When the potassium lead lanthanum bromide KPb₂LaBr₈ (space group P2/m) is calculated with r2SCAN+rVV10, the La 4f electron count per atom (filled states) is 0.2, the mean energy of the filled lanthanum 4f states measured from the valence band edge is -1.13 eV, the Br 4p electron count per atom (filled states) is 5.5 and the mean energy of the filled bromine 4p states measured from the valence band edge is -1.46 eV. When rhombohedral Sb (space group R-3m) is calculated with r2SCAN+rVV10, the Sb 5s electron count per atom (filled states) is 1.8, the barycentre of the filled part of the Sb 5s band referenced to the Fermi energy is -9.54 eV, the Sb 5p electron count per atom (filled states) is 3.2 and the barycentre of the filled part of the Sb 5p band referenced to the Fermi energy is -3.52 eV. We ran r²SCAN on LaCeS₂F₂ (space group P4mm) and found that its La 5d electron count per atom (filled states) is 1.2, its mean energy of the filled lanthanum 5d states measured from the valence band edge is -4.15 eV, its La 4f electron count per atom (filled states) is 0.2, its mean energy of the filled lanthanum 4f states measured from the valence band edge is -3.43 eV, its Ce 5d electron count per atom (filled states) is 1.2 and its mean energy of the filled cerium 5d states measured from the valence band edge is -4.10 eV. We ran r²SCAN on Y₂Pt₇Al₁₂ intermetallic (space group P-6) and found that its Y 4d electron count per atom (filled states) is 2.0, its barycentre of the filled part of the Y 4d band referenced to the Fermi energy is -2.77 eV, its Pt 5d electron count per atom (filled states) is 9.0, its barycentre of the filled part of the Pt 5d band referenced to the Fermi energy is -4.43 eV, its Al 3p electron count per atom (filled states) is 2.2 and its barycentre of the filled part of the Al 3p band referenced to the Fermi energy is -4.20 eV. We ran r²SCAN on La₂Ni₄GeSi₃ (space group P-4m2) and found that its Ge 4s electron count per atom (filled states) is 1.4, its barycentre of the filled part of the Ge 4s band referenced to the Fermi energy is -9.01 eV, its Ge 4p electron count per atom (filled states) is 2.9, its barycentre of the filled part of the Ge 4p band referenced to the Fermi energy is -3.61 eV, its Si 3p electron count per atom (filled states) is 3.0 and its barycentre of the filled part of the Si 3p band referenced to the Fermi energy is -3.16 eV. When the hafnium oxide HfO₂ (space group P4₂/nmc) is calculated with r²SCAN, the Hf 5d electron count per atom (filled states) is 1.6, the mean energy of the filled hafnium 5d states measured from the valence band edge is -3.23 eV, the O 2p electron count per atom (filled states) is 4.9 and the mean energy of the filled oxygen 2p states measured from the valence band edge is -2.22 eV. When SrAgGa₂ intermetallic (space group R-3m) is calculated with r²SCAN, the Ag 4d electron count per atom (filled states) is 9.7, the barycentre of the filled part of the Ag 4d band referenced to the Fermi energy is -5.24 eV, the Ga 4s electron count per atom (filled states) is 1.4, the barycentre of the filled part of the Ga 4s band referenced to the Fermi energy is -5.83 eV, the Ga 4p electron count per atom (filled states) is 2.5 and the barycentre of the filled part of the Ga 4p band referenced to the Fermi energy is -2.18 eV. We ran r²SCAN on the sodium titanium vanadium selenide Na₃Ti₂VSe₆ (space group C2/m) and found that its Ti 3d electron count per atom (filled states) is 2.6, its mean energy of the filled titanium 3d states measured from the valence band edge is -2.84 eV, its V 3d electron count per atom (filled states) is 3.7, its mean energy of the filled vanadium 3d states measured from the valence band edge is -1.41 eV, its Se 4p electron count per atom (filled states) is 4.9 and its mean energy of the filled selenium 4p states measured from the valence band edge is -3.35 eV. We ran r²SCAN on the potassium lithium copper arsenide KLi₂Cu₂As₂ (space group R-3m) and found that its K 3p electron count per atom (filled states) is 6.0, its barycentre of the filled part of the K 3p band referenced to the Fermi energy is -14.22 eV, its Cu 3d electron count per atom (filled states) is 9.8, its barycentre of the filled part of the Cu 3d band referenced to the Fermi energy is -2.62 eV, its As 4s electron count per atom (filled states) is 1.7 and its barycentre of the filled part of the As 4s band referenced to the Fermi energy is -10.61 eV. We ran r2SCAN+rVV10 on La2RhTe (space group P21/m) and found that its La 5d electron count per atom (filled states) is 2.0, its barycentre of the filled part of the La 5d band referenced to the Fermi energy is -2.56 eV, its La 4f electron count per atom (filled states) is 0.2, its barycentre of the filled part of the La 4f band referenced to the Fermi energy is -2.17 eV, its Rh 4d electron count per atom (filled states) is 8.3 and its barycentre of the filled part of the Rh 4d band referenced to the Fermi energy is -2.53 eV. We ran r2SCAN+rVV10 on SiTe2 (space group P21/c) and found that its Si 3p electron count per atom (filled states) is 2.5, its Te 5s electron count per atom (filled states) is 1.8, its mean energy of the filled tellurium 5s states measured from the valence band edge is -10.70 eV, its Te 5p electron count per atom (filled states) is 4.2 and its mean energy of the filled tellurium 5p states measured from the valence band edge is -2.35 eV. We ran r²SCAN on Ti2Ni2AlSb (space group I-42d) and found that its Ti 3d electron count per atom (filled states) is 2.9, its mean energy of the filled titanium 3d states measured from the valence band edge is -1.50 eV, its Ni 3d electron count per atom (filled states) is 8.8, its mean energy of the filled nickel 3d states measured from the valence band edge is -2.20 eV, its Al 3p electron count per atom (filled states) is 2.6 and its mean energy of the filled aluminum 3p states measured from the valence band edge is -1.92 eV. We ran r²SCAN on the calcium lanthanum neptunium oxide CaLaNpO₆ (space group P-31c) and found that its La 5d electron count per atom (filled states) is 1.0, its mean energy of the filled lanthanum 5d states measured from the valence band edge is -2.43 eV, its La 4f electron count per atom (filled states) is 0.2, its mean energy of the filled lanthanum 4f states measured from the valence band edge is -1.45 eV, its Np 6d electron count per atom (filled states) is 1.7 and its mean energy of the filled neptunium 6d states measured from the valence band edge is -3.16 eV. When the palladium germanide Pd₁₃Ge₂ (space group P-1) is calculated with r²SCAN, the Pd 4d electron count per atom (filled states) is 9.3, the barycentre of the filled part of the Pd 4d band referenced to the Fermi energy is -2.55 eV, the Ge 4s electron count per atom (filled states) is 1.4, the barycentre of the filled part of the Ge 4s band referenced to the Fermi energy is -9.56 eV, the Ge 4p electron count per atom (filled states) is 2.5 and the barycentre of the filled part of the Ge 4p band referenced to the Fermi energy is -4.51 eV. We ran r²SCAN on the lithium thallium cadmium oxide LiTlCdO₃ (space group P2₁/m) and found that its O 2p electron count per atom (filled states) is 5.1 and its mean energy of the filled oxygen 2p states measured from the valence band edge is -1.87 eV. We ran r2SCAN+rVV10 on the cesium rubidium aluminum sulfide CsRb₂AlS₃ (space group C2/m) and found that its Cs 5p electron count per atom (filled states) is 6.0, its mean energy of the filled cesium 5p states measured from the valence band edge is -7.78 eV, its Rb 4p electron count per atom (filled states) is 6.0, its mean energy of the filled rubidium 4p states measured from the valence band edge is -10.40 eV, its Al 3p electron count per atom (filled states) is 1.7 and its S 3p electron count per atom (filled states) is 5.1. We ran r²SCAN on La₄Zn intermetallic (space group I4/mmm) and found that its La 5d electron count per atom (filled states) is 2.4, its barycentre of the filled part of the La 5d band referenced to the Fermi energy is -0.96 eV, its La 4f electron count per atom (filled states) is 0.1, its barycentre of the filled part of the La 4f band referenced to the Fermi energy is -0.65 eV, its Zn 3d electron count per atom (filled states) is 9.9 and its barycentre of the filled part of the Zn 3d band referenced to the Fermi energy is -7.12 eV. We ran r²SCAN on La₂Cu₃InAl₄ intermetallic (space group P-4m2) and found that its La 5d electron count per atom (filled states) is 2.3, its barycentre of the filled part of the La 5d band referenced to the Fermi energy is -2.00 eV, its La 4f electron count per atom (filled states) is 0.1, its barycentre of the filled part of the La 4f band referenced to the Fermi energy is -1.64 eV, its Cu 3d electron count per atom (filled states) is 9.7 and its barycentre of the filled part of the Cu 3d band referenced to the Fermi energy is -3.27 eV. When Sr2VMoO6 (space group Cmmm) is calculated with r2SCAN+U, the V 3d electron count per atom (filled states) is 3.0, the mean energy of the filled vanadium 3d states measured from the valence band edge is -4.21 eV, the Mo 4d electron count per atom (filled states) is 3.8, the mean energy of the filled molybdenum 4d states measured from the valence band edge is -4.90 eV, the O 2p electron count per atom (filled states) is 5.1 and the mean energy of the filled oxygen 2p states measured from the valence band edge is -4.52 eV. When WPt6Cu (space group P4/mmm) is calculated with r²SCAN, the W 5d electron count per atom (filled states) is 4.7, the barycentre of the filled part of the W 5d band referenced to the Fermi energy is -4.10 eV, the Pt 5d electron count per atom (filled states) is 8.9, the barycentre of the filled part of the Pt 5d band referenced to the Fermi energy is -3.84 eV, the Cu 3d electron count per atom (filled states) is 9.8 and the barycentre of the filled part of the Cu 3d band referenced to the Fermi energy is -2.05 eV. When BaCe(PO₄)₂ (space group C2) is calculated with r²SCAN, the P 3p electron count per atom (filled states) is 1.0, the mean energy of the filled phosphorus 3p states measured from the valence band edge is -4.59 eV, the O 2p electron count per atom (filled states) is 4.9 and the mean energy of the filled oxygen 2p states measured from the valence band edge is -2.31 eV. We ran r2SCAN+rVV10 on the potassium lanthanum yttrium sulfide K₂LaYS₄ (space group P2/m) and found that its S 3p electron count per atom (filled states) is 4.9 and its mean energy of the filled sulfur 3p states measured from the valence band edge is -1.19 eV. We ran r²SCAN on Mn3CoSi (space group P213) and found that its Mn 3d electron count per atom (filled states) is 5.7, its barycentre of the filled part of the Mn 3d band referenced to the Fermi energy is -3.07 eV, its Co 3d electron count per atom (filled states) is 8.0, its barycentre of the filled part of the Co 3d band referenced to the Fermi energy is -2.15 eV, its Si 3p electron count per atom (filled states) is 3.4 and its barycentre of the filled part of the Si 3p band referenced to the Fermi energy is -4.52 eV. We ran r²SCAN on MnPd₂Cu₅ intermetallic (space group Pbam) and found that its Mn 3d electron count per atom (filled states) is 5.5, its barycentre of the filled part of the Mn 3d band referenced to the Fermi energy is -3.23 eV, its Pd 4d electron count per atom (filled states) is 9.5, its barycentre of the filled part of the Pd 4d band referenced to the Fermi energy is -3.24 eV, its Cu 3d electron count per atom (filled states) is 9.8 and its barycentre of the filled part of the Cu 3d band referenced to the Fermi energy is -2.69 eV.